First-principles data

Formula	Space group	Method	Incompressibility [GPa]
ZrTa2B4	Immm	r²SCAN	278
Sc7In3	Immm	r²SCAN	69